First-principles data

1. a Si dangling bond (backed by three C) near the interface of SiO2 on 4H-SiC(1-100), 0.2 Å into the 4H-SiC from interface 1, total charge 0, reaction: Si• + H2O → Si-OH + H: LC-ωPBE (remark: one path at one site in one model; not checked against measurements) ΔEIS vs. DB⁰ + H2O(g) -0.17 eV, energy at the top of the minimum-energy path relative to the unreacted neutral dangling bond and isolated H2O 1.28 eV
2. threefold-coordinated Ge with two Si and one Ge neighbours and an unpaired dangling bond, near SiO2 on relaxed Si0.75Ge0.25(001), 0.9 Å into the Si0.75Ge0.25 from interface 1, total charge 0, reaction: Ge• + H2O → Ge-OH + H: RPBE (remark: one path at one site in one model; the released atom ends up bonded, not free; not checked against measurements) ΔEIS vs. DB⁰ + H2O(g) 0.63 eV, energy at the top of the minimum-energy path relative to the unreacted neutral dangling bond and isolated H2O 1.41 eV, final-state energy, EFS, with the bare neutral dangling bond and H2O in the gas phase as the energy zero 0.82 eV
3. a Ga dangling bond (backed by three N) near the interface of SiO2 on the polar faces of Al0.25Ga0.75N, 0.6 Å into the Al0.25Ga0.75N from interface 1, the metal face, (0001), of Al0.25Ga0.75N against SiO2, total charge 0, reaction: among the atoms of Ga• + H2O, a step that breaks Ga-O and O-H and forms Al-O, Ga-H, Ga-O and Ga-O: r2SCAN+rVV10 (remark: one path at one site in one model; may include a change elsewhere in the stack; the reactants have a lower arrangement; not checked against measurements) ΔEIS vs. DB⁰ + H2O(g) -1.70 eV